DD-PBE0 on HSE06 geometries predicts that Y_Hf in polar orthorhombic hafnium oxide (space group Pca2₁) (charge +1, spin 1, about C1 symmetry, nucleus: O with 3 Hf at 2.07 to 2.18 Å, 6.69 Å from the atom with the most spin) (remark: a lower, rearranged state exists; the defect's images may have set the spin's place; the electron may be partly the host's own) has an isotropic part of the ¹⁷O hyperfine tensor of -3.13 MHz, a ¹⁷O anisotropic hfi parameter (A∥ − a)/2 of -3.74 MHz, an e²qQ/h for ¹⁷O of 0.87 MHz and a net unpaired spin inside the atomic Voronoi polyhedron of 0.042 electrons.

B2GP-PLYP-D3(BJ)//ωB97X-D3(BJ) gives the gas-phase dissociative ionization e⁻ + MgCpPh → MgPh⁺ + Cp + 2 e⁻ (remark: not checked against measurements) a thermochemical onset at 0 K of 10.18 eV.

HSE06 hybrid DFT predicts that In_Ge-N_Ge in germanium (Ge) (net magnetization 0 μB (q = 0), 1 μB (q = -1)) (remark: depends on the cell's size) has a (0/-) level relative to the valence band maximum of 0.67 eV and a (0/-) level's depth below the conduction band minimum of 0.12 eV.

HSE06 ΔSCF on r2SCAN geometries predicts that a Ga atom (with a share of the trapped electrons; neighbours O at 1.89, 1.90 and 1.97 Å; nearest metal Ga at 2.43 Å; 1.75 Å from the defect) at an O vacancy holding one H (charge -1; as H on metal; the missing O was bonded to 3 Ga; nearest metals Ga at 1.2 Å, Ga at 1.8 Å, Ga at 2.8 Å, Ga at 2.9 Å and Zn at 3.5 Å) in Ga-Zn-O in the amorphous phase (Ga:Zn at. ratio 2:1) (remark: not checked against measurements; a learned potential made the glass; metals trap two of the electrons; without the cell's charged background, about 0.2 eV higher per unit of positive charge) has a ΔBE(Ga 2p) relative to the Ga mean in the defect-free film of -0.51 eV.

r2SCAN+rVV10 gives ZrO₂ (polar orthorhombic, No. 29) doped with Zn and W on 6.25% and 6.25% of the cation sites respectively (fully relaxed, one Zr₂₈Zn₂W₂O₆₄ SQS, lowest unconstrained polarization switching pathway found for 32 f.u.) (remark: not checked against measurements) a ferroelectric switching energy barrier of 14.2 meV per formula unit.

RPBE gives cobalt (Co) (space group P6₃/mmc) (under (0001)[11̄00] shear, all other stress components relaxed) (remark: not checked against measurements) a critical engineering shear strain at the stress peak of 8.8 %.

binary-encounter-Bethe (BEB) theory on G0W0 levels//ωB97X-D3(BJ) predicts that gaseous RuCl(CO) (name: carbonylchlororuthenium) (remark: not checked against measurements; a ground state's spin is unsure) has a total electron impact ionisation cross-section at 10 eV of 0.103 Å², a total electron impact ionisation cross-section at 12 eV of 0.843 Å², a total electron impact ionisation cross-section at 15 eV of 2.59 Å², a total electron impact ionisation cross-section at 20 eV of 5.22 Å², a total electron impact ionisation cross-section at 30 eV of 8.90 Å² and a total electron impact ionisation cross-section at 50 eV of 11.8 Å².

PBEsol at r2SCAN's lattice gives P_N-V_N in gallium nitride (GaN) (charge 0, Cs symmetry, local vibrational mode: the 3rd highest of 3, in a phonon gap) (remark: its lab check passed, but had no case like this) a vibrational frequency in the harmonic approximation of 434 cm^-1.

optB88-vdW on rev-vdW-DF2 geometries predicts that an ordered monolayer of the thiol C11H24OS (R-SH → RS* + H*, R = 11-hydroxyundecyl, H* on a surface anion) on bare w-ZnO(101̄0) (3.98 × 10¹⁴ molecules/cm², 2 per cell) (remark: not checked against measurements) has an energy of reaction per attached molecule starting from the unfunctionalised substrate and the gas (negative if downhill) of -3.21 eV.

RPBE on r2SCAN geometries gives Nb on Ta's site in amorphous TaC (mean over sites) (remark: not checked against measurements; a learned potential made the glass) a substitution energy with bulk Nb and bulk Ta as reference states of -0.06 eV.

LAK on r2SCAN geometries gives an O atom (bonded to 2 Ga and 1 Zn; 3.39 Å from the defect) at an O vacancy (charge +2; the missing O was bonded to 1 In, 1 Ga and 2 Zn; nearest metals Ga at 2.5 Å, In at 2.6 Å, Zn at 2.6 Å, Zn at 3.4 Å and Ga at 3.5 Å) in amorphous In-Ga-Zn oxide (In:Ga:Zn = 1:2:1) (remark: such values missed their lab check; a learned potential made the glass) a nuclear quadrupole coupling constant C_Q of ¹⁷O of 5.55 MHz.

ωB97X-D3(BJ) gives the reactant complex of the gas-phase protolysis NbH3Cp2 + HCOOH → NbH2(HCOO)Cp2 + H2 (calculated as a singlet) an internuclear distance R(H–H) of the bond created by the reaction of 1.55 Å and a H–H Mayer bond order (bond formed in the reaction) of 0.10.

HSE06 hybrid DFT predicts that N_As-Si_Ga in gallium arsenide (GaAs) (charge 0, spin 1/2, about Cs symmetry, nucleus: Ga with 4 As at 2.45 to 2.48 Å, 7.59 Å from the atom with the most spin, mean of 2 alike) (remark: this charge is never the stable one; probably depends on the cell's size; rough, as it's sensitive to the k-mesh; the isotropic part lacks core polarization) has a gallium-69 hyperfine parameter along the principal axis of weakest coupling of 144 MHz, a ⁶⁹Ga principal hyperfine coupling constant (second largest in magnitude) of 145 MHz and a gallium-69 hyperfine parameter along the principal axis of strongest coupling of 153 MHz.

PBEsol on HSE06 geometries predicts that interstitial H (charge -1; 5.5 Å into the 4H-SiC from the interface; nearest its centre are H at 0.0 Å, Si at 1.7 Å and Si at 1.8 Å) in a stack of SiO₂-covered 4H-SiC(11̄00) (remark: atoms' shifts narrowly missed their lab check; one small model of the interface) has a defect-induced initial-state ΔE_B(Si 2p) for one atom at a distance of 1.7 Å from the defect center of -0.54 eV, a defect-induced Si 2p core-level binding energy shift (initial-state approximation, mean of 2 atoms at 1.8 Å from the defect centre) of -0.52 eV, a defect-induced C 1s XPS binding energy shift in the initial-state approximation, averaged over the 2 atoms forming the lower-valued of 2 sets located 2.2 Å from the center of the defect of -0.68 eV, an initial-state ΔBE(C 1s) due to the defect (avg. of 3 atoms, higher ΔBE of 2 site types 2.2 Å from defect center) of -0.43 eV, a defect-induced initial-state ΔE_B(C 1s) for one atom at a distance of 2.3 Å from the defect center of -0.67 eV and a defect-induced Si 2p core-level binding energy shift (initial-state approximation, mean of 3 atoms at 2.6 Å from the defect centre) of -0.35 eV.

r2SCAN meta-GGA predicts that an O atom (bonded to 1 In and 3 Zn; 2.94 Å from the defect) at an O vacancy (charge +2; the missing O was bonded to 1 In and 3 Zn; nearest metals Zn at 1.7 Å, Zn at 1.9 Å, Zn at 2.5 Å, In at 2.7 Å and Zn at 3.3 Å) in In-Zn-O in the amorphous phase (In:Zn at. ratio 1:5) (remark: such values missed their lab check; a learned potential made the glass; includes a lasting rearrangement of the glass) has a nuclear quadrupole coupling constant C_Q of ¹⁷O of 2.49 MHz and an asymmetry parameter of the nuclear quadrupole interaction of 0.64.

RPBE on r2SCAN geometries gives substitutional Pd on the Hf site in amorphous Hf₄₁Si₁₁N₄₈ (mean across local environments, one per site) (remark: not checked against measurements; a learned potential made the glass) a substitution energy with bulk Pd and bulk Hf as reference states of 2.40 eV.

binary-encounter-Bethe (BEB) theory on G0W0 levels//ωB97X-D3(BJ) gives gaseous SnCl2(NCMe) (name: (acetonitrile)dichlorotin) (remark: not checked against measurements) a Maxwellian-averaged ionization rate coefficient at an electron temperature of 2 eV of 5.1e-16 m³/s, a Maxwellian-averaged ionization rate coefficient at an electron temperature of 3 eV of 4.2e-15 m³/s, a Maxwellian-averaged ionization rate coefficient at an electron temperature of 5 eV of 2.7e-14 m³/s and a Maxwellian-averaged ionization rate coefficient at an electron temperature of 10 eV of 1.3e-13 m³/s.

binary-encounter-Bethe (BEB) theory on G0W0 levels//ωB97X-D3(BJ) gives gaseous SnH3(NMe2) (name: (dimethylamido)trihydridotin) (remark: not checked against measurements) a total electron impact ionisation cross-section at 70 eV of 14.0 Å², a total electron impact ionisation cross-section at 100 eV of 13.3 Å², a total electron impact ionisation cross-section at 200 eV of 10.2 Å², a total electron impact ionisation cross-section at 500 eV of 5.83 Å² and a total electron impact ionisation cross-section at 1000 eV of 3.49 Å².

HSE06 on r2SCAN+rVV10 geometries gives GaN, layered hexagonal, buckling suppressed by constraint, cation-site dopants Be (12.5%) and Si (12.5%) (no applied stress, one SQS realization with cell contents Ga₃₆Be₆Si₆N₄₈) (remark: not checked against measurements) a valence-band maximum relative to that of the wurtzite phase, aligned at the anions of 0.45 eV and a ΔCBM vs. wurtzite, anion alignment of -0.09 eV.

r2SCAN on HSE06 geometries predicts that Os on Al's site in alpha-Al2O3 (space group R-3c) (charge +3, spin 1, about C1 symmetry, nucleus: O with 1 Os at 1.90 Å and 3 Al at 1.91 to 2.10 Å, 1.9 Å from the atom with the most spin) (remark: in a test radical the isotropic part was over 25% off the all-electron value) has an isotropic part of the ¹⁷O hyperfine tensor of -12.4 MHz and a ¹⁷O anisotropic hfi parameter (A∥ − a)/2 of 7.45 MHz.

r2SCAN+rVV10 predicts that Cl-covered Au(111) at a coverage of 3.4 Cl atoms/nm², starting from the clean surface (0.87 nm² supercell) has a no. of broken back bonds (whole cell) of 0.

r2SCAN meta-GGA predicts that substitutional nitrogen (N_O) with additional hydrogen near the a-SiO₂/a-InGaZnO₄ heterointerface (a-InGaZnO₄ side of interface 1, d = 6.5 Å) (remark: one site in one model; a metastable level in HSE06; the glass itself may hold the carrier; the same calculation in HSE06 missed its lab check) has a (+1/0) charge transition level above the VBM of amorphous InGaZnO₄ of 0.22 eV.

r2SCAN meta-GGA gives a Zn atom (bonded to 4 O; 3.69 Å from the defect) at an O vacancy holding one H (charge +1; as H on metal; the missing O was bonded to 1 In and 3 Zn; nearest metals Zn at 1.7 Å, Zn at 2.2 Å, In at 2.2 Å, Zn at 2.5 Å and Zn at 3.2 Å) in In-Zn-O in the amorphous phase (In:Zn at. ratio 1:3) (remark: not checked against measurements; a learned potential made the glass; without the cell's charged background, about 0.2 eV higher per unit of positive charge; with the core hole its sign may differ) an initial-state chemical shift of the Zn 1s binding energy from its mean in the defect-free film of 0.36 eV and an initial-state ΔBE(Zn 1s) vs. the same atom without the defect of 0.16 eV.

r2SCAN meta-GGA predicts that Ir_Zr in baddeleyite (zirconia) (net magnetization 2 μB (q = +1), 1 μB (q = 0)) (remark: the spin is unsure; the host also self-traps holes; such energies were too low in their lab check) has an E_em for hole capture at q = 0 (vertical, if radiative) of 0.51 eV and an optical ionization energy (vertical) for hole detrapping from charge +1 of 1.99 eV.